First-principles data

## amorphous InGaZnO4, Zn atom (bonded to 4 O; 3.91 Å from the defect) at an O vacancy holding one H (charge +1; as H on metal; the missing O was bonded to 1 Ga and 2 Zn; nearest metals Ga at 1.7 Å, Zn at 2.2 Å, Zn at 2.3 Å, Ga at 3.2 Å and Ga at 3.4 Å)
LAK on r2SCAN geometries results
remark: such values missed their lab check; a learned potential made the glass
⁶⁷Zn quadrupolar coupling constant C_Q: 16.5 MHz